First-principles data

| Crystal | Symmetry | Functional | Result |
|---|---|---|---|
| Ba$_{2}$Sr(PO$_{4}$)$_{2}$ | R$\bar{3}$m, no. 166 | DFT (r2SCAN) | number of electrons in occupied 5p states per Ba atom 5.9; normalized first moment of the occupied Ba 5p projected density of states about the VBM -10.40 eV; number of electrons in occupied 3p states per P atom 1.0; normalized first moment of the occupied P 3p projected density of states about the VBM -4.52 eV; number of electrons in occupied 2p states per O atom 5.2; normalized first moment of the occupied O 2p projected density of states about the VBM -2.27 eV |
| Li$_{2}$MnGe$_{3}$O$_{8}$ | R$\bar{3}$m, no. 166 | r2SCAN+U | number of electrons in occupied 3d states per Mn atom 5.2; normalized first moment of the occupied Mn 3d projected density of states about the VBM -2.45 eV; number of electrons in occupied 4s states per Ge atom 0.6; normalized first moment of the occupied Ge 4s projected density of states about the VBM -9.13 eV; number of electrons in occupied 4p states per Ge atom 0.9; normalized first moment of the occupied Ge 4p projected density of states about the VBM -6.17 eV |
| La3Pd2Sn3 | Cmcm | DFT (r2SCAN) | number of electrons in occupied 5s states per Sn atom 1.3; E$_{F}$-referenced center of mass of the occupied Sn 5s partial DOS -7.32 eV; number of electrons in occupied 5p states per Sn atom 2.8; E$_{F}$-referenced center of mass of the occupied Sn 5p partial DOS -2.06 eV |
| AgBiOTe | P4/nmm, no. 129 | DFT (r2SCAN) | number of electrons in occupied 4d states per Ag atom 9.9; normalized first moment of the occupied Ag 4d projected density of states about the VBM -4.49 eV; number of electrons in occupied 6s states per Bi atom 1.9; normalized first moment of the occupied Bi 6s projected density of states about the VBM -10.53 eV; number of electrons in occupied 6p states per Bi atom 1.6; normalized first moment of the occupied Bi 6p projected density of states about the VBM -4.82 eV |
| La$_{6}$Ir$_{3}$P | P2$_{1}$/m, no. 11 | DFT (r2SCAN) | number of electrons in occupied 5d states per La atom 2.1; E$_{F}$-referenced center of mass of the occupied La 5d partial DOS -2.38 eV; number of electrons in occupied 4f states per La atom 0.2; E$_{F}$-referenced center of mass of the occupied La 4f partial DOS -2.26 eV; number of electrons in occupied 5d states per Ir atom 8.0; E$_{F}$-referenced center of mass of the occupied Ir 5d partial DOS -2.71 eV |
| FeRh$_{2}$Ir | Cm, no. 8 | DFT (r2SCAN) | number of electrons in occupied 3d states per Fe atom 6.5; E$_{F}$-referenced center of mass of the occupied Fe 3d partial DOS -3.54 eV; number of electrons in occupied 4d states per Rh atom 8.2; E$_{F}$-referenced center of mass of the occupied Rh 4d partial DOS -3.08 eV; number of electrons in occupied 5d states per Ir atom 7.9; E$_{F}$-referenced center of mass of the occupied Ir 5d partial DOS -3.59 eV |
| Zr$_{2}$Ni$_{9}$Sn | P4/mmm, no. 123 | DFT (r2SCAN) | number of electrons in occupied 5p states per Sn atom 3.0; E$_{F}$-referenced center of mass of the occupied Sn 5p partial DOS -4.73 eV |
| Na$_{2}$UGeTe$_{4}$ | P2/m, no. 10 | r2SCAN+rVV10 | number of electrons in occupied 6d states per U atom 2.5; number of electrons in occupied 5f states per U atom 2.9; normalized first moment of the occupied U 5f projected density of states about the VBM -0.81 eV; number of electrons in occupied 4s states per Ge atom 1.9; normalized first moment of the occupied Ge 4s projected density of states about the VBM -6.90 eV; number of electrons in occupied 4p states per Ge atom 2.0 |
| La3ZnSi3 | Imm2 | DFT (r2SCAN) | number of electrons in occupied 3p states per Si atom 3.0; E$_{F}$-referenced center of mass of the occupied Si 3p partial DOS -2.59 eV |
| Rb$_{2}$HgPaCl$_{6}$ | R3, no. 146 | r2SCAN+rVV10 | number of electrons in occupied 4p states per Rb atom 6.0; normalized first moment of the occupied Rb 4p projected density of states about the VBM -11.39 eV; number of electrons in occupied 5d states per Hg atom 10; normalized first moment of the occupied Hg 5d projected density of states about the VBM -5.56 eV; number of electrons in occupied 6d states per Pa atom 2.2; number of electrons in occupied 5f states per Pa atom 1.8 |
| Cu$_{3}$Te$_{4}$ | C2/m, no. 12 | r2SCAN+rVV10 | number of electrons in occupied 3d states per Cu atom 9.7; E$_{F}$-referenced center of mass of the occupied Cu 3d partial DOS -3.14 eV; number of electrons in occupied 5s states per Te atom 1.9; E$_{F}$-referenced center of mass of the occupied Te 5s partial DOS -11.68 eV; number of electrons in occupied 5p states per Te atom 4.3; E$_{F}$-referenced center of mass of the occupied Te 5p partial DOS -3.37 eV |
| HfTiV$_{2}$Ge$_{2}$ | I4mm, no. 107 | DFT (r2SCAN) | number of electrons in occupied 4s states per Ge atom 1.3; E$_{F}$-referenced center of mass of the occupied Ge 4s partial DOS -9.33 eV; number of electrons in occupied 4p states per Ge atom 3.2; E$_{F}$-referenced center of mass of the occupied Ge 4p partial DOS -3.21 eV |